Computed values

* the gas-phase reaction Ta(NtBu)H(NEtMe)2 → Ta(NtBu)(NEtMe) + HNEtMe: transition-state theory on ωB97M-V//PBE0-D3(BJ) (remark: not checked against measurements; the saddle lies below the separated products) log10(k∞/s⁻¹) at 200 °C -17.5, log10(k∞/s⁻¹) at 300 °C -11.1, log10(k∞/s⁻¹) at 400 °C -6.6
* reaction TiHCpCl2* + H* → TiCpCl2* + H2* on Al-terminated Al3Ti(110): optB88-vdW//rev-vdW-DF2 (remark: the same calculation in rev-vdW-DF2 missed its lab check; no saddle, and the path may rise further) activation energy along the proposed path, from separately adsorbed reactants 0.83 eV
* monoclinic hafnium(IV) oxide, Mg–vacancy complex (Mg_Hf–V_O), charge -1, spin 1/2, on the O site with 3 Hf at a mean 2.08 Å, about C1 symmetry, nucleus: Hf with 6 O at 2.04 to 2.23 Å, 3.39 Å from the atom with the most spin: HSE06 spin-up minus spin-down electron count in the atom's Voronoi cell 0.244 electrons, spin-up minus spin-down s occupation in the atom's PAW sphere 0.004 electrons, integrated p spin density inside the atomic PAW sphere 0.007 electrons, integrated d spin density inside the atomic PAW sphere 0.114 electrons
* amorphous In-Ga oxide (In:Ga = 1:1), O atom (bonded to 3 In and 1 Ga; 3.21 Å from the defect) at interstitial H (charge -1; as a hydroxyl; nearest metals Ga at 2.5 Å, In at 2.7 Å, Ga at 2.8 Å, In at 3.1 Å and Ga at 3.3 Å): LAK on r2SCAN geometries (remark: such values missed their lab check; a learned potential made the glass; it may ionize in a larger cell; metals trap two of the electrons, and in HSE06 such forms are almost never as stable as charge +1; includes a lasting rearrangement of the glass; the sign means little, as η is near 1) nuclear quadrupole coupling constant C_Q of ¹⁷O 1.88 MHz
* InGaZnO₄ in a low-density amorphous state at 4.75 g/cm³, Zn atom (bonded to 4 O at 1.89 to 2.06 Å), defect-free, melt-quenched sample 5: r2SCAN (remark: such values missed their lab check; a learned potential made the glass) ⁶⁷Zn quadrupole coupling constant (C_Q) 25.6 MHz, ηQ 0.21
* 4H-carborundum [P6₃mc], carbon vacancies, 4H structure, h site of the C sublattice, defect charge +2, 1 × 10^20 defects per cm³, scattering by free carriers omitted: r2SCAN + T-matrix and Boltzmann transport (remark: this method missed its lab check on dopants that give free carriers; the defect's scattering is probably a little low; a lower structure may have been missed; this charge state may not be the stable one) avg. phonon-defect relaxation rate 1/τ_def (f = 2 THz) 0.49 ns⁻¹, avg. phonon-defect relaxation rate 1/τ_def (f = 3 THz) 3.1 ns⁻¹, avg. phonon-defect relaxation rate 1/τ_def (f = 4 THz) 17 ns⁻¹, avg. phonon-defect relaxation rate 1/τ_def (f = 6 THz) 350 ns⁻¹, avg. phonon-defect relaxation rate 1/τ_def (f = 8 THz) 110 ns⁻¹, avg. phonon-defect relaxation rate 1/τ_def (f = 12 THz) 98 ns⁻¹
* an extra Ru atom in amorphous WN, relaxed from the largest voids, mean over sites: RPBE on r2SCAN geometries (remark: the same calculation in r2SCAN missed its lab check; a learned potential made the glass; single hops understate the barrier to diffusion) smallest single-jump activation barrier 1.38 eV, solution energy at the saddle point of the lowest-barrier hop, relative to bulk Ru 2.37 eV
* In-Ga-Zn oxide (amorphous, 4:2:3 metal atomic ratio), O atom (bonded to 1 In, 1 Ga and 2 Zn at 1.86 to 2.13 Å), defect-free, melt-quenched sample 6: HSE06 on r2SCAN geometries (remark: such values missed their lab check; a learned potential made the glass; the sign means little, as η is near 1) nuclear quadrupole coupling constant C_Q of ¹⁷O -2.65 MHz
* pristine W(100), one impact of a neutral 25 eV He atom, incident along the normal, on a line that passes 0.70 Å from W at the top and 1.57 Å from W 1.5 Å below the top, slab at 0 K: r2SCAN molecular dynamics (remark: not checked against measurements; one trajectory, not a mean) outgoing kinetic energy of the scattered helium projectile 23.61 eV, E_f/Ei of the scattered He 94.5 %, final polar angle of the scattered He atom relative to the surface normal 22 deg, total scattering angle of reflected He with respect to the incident beam direction 158 deg
* reaction cyclo[CH(SiH)CHCHCHCH]* → cyclo[CH(Si)CHCHCHCH]* + H* on Si-terminated ZrSi2(021) (axes c < a < b): r2SCAN+rVV10//rev-vdW-DF2 (remark: not checked against measurements) energy of reaction with all species adsorbed separately -0.47 eV
* tetragonal BaTiO₃(001) film (space group P4mm) between two short-circuited SrO-terminated SrRuO₃(001) electrodes, 17 cation planes thick, ending in TiO2, cubic perovskite SrRuO3 strained to fit the film, abrupt single-domain model, at the interface that the polarization points away from: r2SCAN+rVV10 (remark: not checked against measurements) N_contacts/A for Ti(film)–Sr(electrode) 25.4 per nm², shortest Ti(film)–Sr(electrode) distance 3.40 Å, ⟨d⟩ of Ti(film)–Sr(electrode) contacts 3.40 Å, N_contacts/A for Ba(film)–Sr(electrode) 6.4 per nm², shortest Ba(film)–Sr(electrode) distance 3.90 Å, ⟨d⟩ of Ba(film)–Sr(electrode) contacts 3.90 Å
* O-covered Ir(111) (0.25 ML, fcc sites, 2×2), C atom (in C4H10Al; bonded to 2 H, C and Al) of reacted AlEt3 (split into C4H10Al (on Ir and O) and C2H5 (on O)), 0.98 nm⁻² coverage: PBEsol ΔSCF on r2SCAN+rVV10 geometries (remark: its lab check passed, but had no case like this; other products may be lower) Fermi-referenced C 1s XPS binding energy calibrated to a single measured peak 283.22 eV